Q: What does GGA-PBEsol give for tetragonal Ga₂BP₂As in I4̄m2?
A: The atomic volume is 17.7 Å³/atom.

Q: What does r²SCAN give for a neutral vacant hafnium site (site 1 of 2) in tetragonal Pd₁₂Hf₃Ca in P4/mmm (32-atom cell, from the pure elements)?
A: The E_form is 4.88 eV.

Q: What does RS-DDH give for orthorhombic ZrAg₂K₂Te₄ in C222?
A: The calculated bandgap energy is 2.21 eV.

Q: What does GGA-PBEsol give for Ru4SiGe in Pmn21?
A: The mean density of states in a window of roughly ±0.4 eV centred on EF is 0.827 states/eV per atom and the E_mix (ref. Ru₂Si and Ru₂Ge, both Pnma) is 6.837 meV atom⁻¹.

Task: estimate the optPBE-vdW result for cadmium substituting for magnesium in trigonal AlY₃Mg₂ in P3̄m1 (1 in 12).
Answer: mean density of states in a window of roughly ±0.4 eV centred on EF 0.871 states/eV per atom

Q: What does GGA-PBEsol give for trigonal NbTa₂Hf₉O₃ in P3̄m1?
A: The mean density of states in a window of roughly ±0.4 eV centred on EF is 0.664 states/eV per atom.

Task: estimate the rev-vdW-DF2 result for CaGe2P2 in C2/m.
Answer: reflectance at 589 nm 47.55 %, real refractive index (589 nm) 4.866, extinction coefficient at 589 nm 1.644, real refractive index (193 nm) 0.642 and extinction coefficient at 193 nm 2.149

Q: What does LDA give for La substituting for Sc (next to 8 Mg and 6 Sc) in CaMg5Sc4 in P4/mmm (1 in 16)?
A: The mean density of states in a window of roughly ±0.4 eV centred on EF is 1.108 states/eV per atom.

Q: What does N12-SX give for HgIn4P4S in R3m?
A: The calculated minimum vertical band gap is 1.318 eV.

Q: What does HSE give for aluminum substituting for tellurium in orthorhombic BaH₂TeO₂F₄ in Pmn2₁ (1 in 4)?
A: The average distance from the dopant site to its 5 nearest neighbors is 1.802 angstrom and the relative change in volume per atom is 0.156 %.

Q: What does GGA-PBEsol give for tetragonal Ga₃CuPd₄Ce₂ in P4̄m2?
A: The calculated bandgap energy is 0.00 eV.

Q: What does r²SCAN give for selenium substituting for arsenic in tetragonal ZnBeGe₂As₄ in I4̄2m (1 in 16)?
A: The length of lattice vector a is 5.579 angstrom, the lattice constant c is 10.93 angstrom, the average distance from the dopant site to its 4 nearest neighbors is 2.473 angstrom and the relative change in volume per atom is 0.992 %.

Q: What does r²SCAN+SOC give for the tetragonal AlRu₂Sc₃ (1 0 1) surface in P4/mmm (12.3 Å film)?
A: The electron work function is 3.72 eV.

Q: What does DD-RSH-CAM give for rhombohedral SrB₂PtO₆ in R3̄?
A: The calculated widest band gap in the vicinity of the Fermi level is 5.785 eV and the calculated energy gap between occupied and unoccupied states is 5.785 eV.

Q: What does r²SCAN give for tetragonal ZnPd₉Ta₂ in P4/mmm?
A: The length of lattice vector a is 3.917 angstrom and the lattice constant c is 11.73 angstrom.

Q: What does HSE give for rhombohedral NiRhTi₂Sb₂ in R3m?
A: The mean density of states in a window of roughly ±0.4 eV centred on EF is 0.489 states/eV per atom.